Simulation summary

Al₃Ga₂P₅ (Cm) by DFT-PBEsol → mean atomic volume 20.3 Å³/atom
RuNb₂ (P-3m1) by hybrid DFT (HSE06) (remark: doubtful: it includes the strain energy of another functional's geometry) → formation energy per atom -0.38 eV per atom
Cu₇Rh (P2/m) by PET-OMat-S (machine-learned potential) → lowest zone-centre optic mode frequency (negative when imaginary) 66.93 cm-1
Cu₃Mg₂Ba (P4/mmm) by AM05 → DOS within ~0.2 eV of E_F 0.499 states/eV per atom
Ga₄In₃PAs₆ (Cm) by r2SCAN-L (remark: doubtful: it includes the strain energy of another functional's geometry) → formation energy per atom -0.37 eV per atom
NbZrSr₂O₆ (Fm-3m) by DFT (r2SCAN) → formation energy per atom -3.30 eV per atom
GaMnGe (P4/nmm), (001) in-plane biaxial strain of +1.2% by rSCAN → DOS within ~0.2 eV of E_F 0.525 states/eV per atom, spin polarisation in the vicinity of the Fermi level -6.19 %, maximum site-projected spin moment 2.981 μ_B; vs observed: unstrained GaMnGe (Cu2Sb type, P4/nmm): ordered moment 1.66 μB (for Mn, M(I) site)
Ni₂Co₂Fe₃Mn₃ (P4mm) by BEEF-vdW (remark: doubtful) → formation energy per atom 0.04 eV per atom